DFT results

## F3Na4O2Sc [No. 166]
DFT (r2SCAN) results
ΔH_f: -3.01 eV per atom

## Ag2O9Ra5 [No. 139]
DFT (r2SCAN) results
remark: the magnetic order is undecided
site magnetic moment (max.): 0.07 Bohr magnetons
volume magnetization μ_0M: 0.00 T
absolute DOS spin polarization at E_F: 27 %
min(E_non-FM) − E_FM: 1 meV per magnetic atom